## CaMgP2Se6 (R3, rhombohedral)
HSE06+D3 results
volume per atom: 23.9 Å³ per atom

## Nb3Sb2Te5 (Pm-3m, cubic)
r2SCANh results
volume per atom: 24.0 Å³ per atom